| compound | symmetry | method | remark | ΔHf [eV/atom] |
|---|---|---|---|---|
| spinel MnRh₂O₄ | - | DFT-r2SCAN | not the ground state; doubtful: it includes the strain energy of another functional's geometry | -1.2 |
| Br3 Fe4 P3 Sr2 | Amm2 | PET-OMat-S (machine-learned potential) | - | -0.6 |